Calculated properties

Ca2LaYGa4Si4 (C2/m) / hybrid DFT (HSE06) / density of states within about 0.4 eV of the Fermi energy 0.298 states/eV per atom